Simulation summary

Task: estimate the TM result for TaTi4W5 (P4/mmm).
Answer: theoretical band gap 0.0 eV